First-principles data

When SrMgCdAs2O8 in R3, no. 146 is calculated with SevenNet-l3i5 (machine-learned potential) (remark: doubtful: the cell and its end members may not have kept one structure), the energy of mixing from SrMg2As2O8 and SrCd2As2O8 in the R-3 structure is 16.21 meV/atom.